DFT results

Calculations on the SH⁻ + Ta(SH) fragmentation channel in DEA to gaseous Ta(SH)$_2$ with B2GP-PLYP-D3(BJ)//ωB97X-D3(BJ) (remark: not checked against measurements; a ground state's spin is unsure; spin-contaminated) yield a thermochemical threshold energy at 0 K of 1.87 eV.

Calculations on the gas-phase ion-pair formation e⁻ + ZrCl2(OiPr) → ZrCl(OiPr)⁺ + Cl⁻ + e⁻ with r2SCAN-D4//ωB97X-D3(BJ) (remark: not checked against measurements) yield a thermochemical threshold energy at 0 K of 8.08 eV.

Calculations on HfF$_2$(NH$_3$)⁺ formation from gas-phase HfF$_3$(NH$_3$) (e⁻ + HfF$_3$(NH$_3$) → HfF$_2$(NH$_3$)⁺ + F + 2e⁻) with B2GP-PLYP-D3(BJ)//ωB97X-D3(BJ) (remark: not checked against measurements) yield a thermochemical threshold energy at 0 K of 12.65 eV.

Calculations on the gas-phase dissociative ionization e⁻ + N(OH) → N + OH⁺ + 2 e⁻ with PBE0-D3(BJ)//ωB97X-D3(BJ) (remark: not checked against measurements) yield a thermochemical threshold energy at 0 K of 16.22 eV.

Calculations on gas-phase dissociative attachment (e + Ru(CO)$_4$(NH$_3$) → CO + Ru(CO)$_3$(NH$_3$)⁻) with r2SCAN-D4//ωB97X-D3(BJ) (remark: not checked against measurements) yield a thermochemical threshold energy at 0 K of 0.54 eV.

Calculations on the gas-phase dissociative ionization e⁻ + GeEt2 → GeEt⁺ + C2H5 + 2 e⁻ with PBE0-D3(BJ)//ωB97X-D3(BJ) (remark: not checked against measurements) yield a thermochemical threshold energy at 0 K of 9.28 eV.

Calculations on the gas-phase dissociative ionization e⁻ + PhNHMe → C6H6N (SMILES [NH]c1ccccc1) + CH3⁺ + 2 e⁻ (parent molecule: N-methylaniline) with r2SCAN-D4//ωB97X-D3(BJ) yield a thermochemical threshold energy at 0 K of 12.92 eV.

Calculations on NbBr⁺ formation from gas-phase NbOBr (e⁻ + NbOBr → NbBr⁺ + O + 2e⁻) with ωB97M-V//ωB97X-D3(BJ) (remark: not checked against measurements) yield a thermochemical threshold energy at 0 K of 14.54 eV.

With CCSD(T)//ωB97X-D3(BJ), we obtain for the gas-phase ion-pair formation e⁻ + Se(NMe2)2 → Se(NMe2)⁺ + NMe2⁻ + e⁻ (remark: not checked against measurements) a thermochemical threshold energy at 0 K of 8.98 eV.

With ωB97M-V//ωB97X-D3(BJ), we obtain for the dissociative (e,2e) ionization of gas-phase W(CF$_3$)Cl$_5$ to CF$_3$⁺ and neutral WCl$_5$ (remark: not checked against measurements) a thermochemical threshold energy at 0 K of 9.72 eV.

Calculations on the gas-phase dissociative electron attachment e⁻ + Ru(OAc)2 → Ru(OAc) + OAc⁻ with B2GP-PLYP-D3(BJ)//ωB97X-D3(BJ) (remark: not checked against measurements) yield a thermochemical threshold energy at 0 K of 1.33 eV.

Calculations on the gas-phase dissociative electron attachment e⁻ + WCp → W + Cp⁻ with ωB97M-V//ωB97X-D3(BJ) (remark: not checked against measurements; a ground state's spin is unsure; a structure keeps a stray imaginary mode) yield a thermochemical threshold energy at 0 K of 1.60 eV.

Calculations on the gas-phase dissociative electron attachment e⁻ + TaCl(OMe) → Ta(OMe) + Cl⁻ with ωB97M-V//ωB97X-D3(BJ) (remark: not checked against measurements; a ground state's spin is unsure; spin-contaminated) yield a thermochemical threshold energy at 0 K of 1.83 eV.

With r2SCAN-D4//ωB97X-D3(BJ), we obtain for the gas-phase ion-pair formation e⁻ + SiCl(NHMe) → Si(NHMe)⁺ + Cl⁻ + e⁻ (remark: not checked against measurements) a thermochemical threshold energy at 0 K of 7.72 eV.

Calculations on gas-phase negative ion formation via e⁻ + CF$_4$ → CF$_3$⁻ + F with PBE0-D3(BJ)//ωB97X-D3(BJ) (remark: not checked against measurements) yield a thermochemical threshold energy at 0 K of 3.90 eV.

With ωB97M-V//ωB97X-D3(BJ), we obtain for electron-impact ion-pair formation from gas-phase CHF$_2$CF$_2$CH$_2$F giving rearranged CHF$_2$CF$_2$CH$_2$⁺ and F⁻ (parent molecule: 1,1,2,2,3-pentafluoropropane) (remark: not checked against measurements) a thermochemical threshold energy at 0 K of 9.21 eV.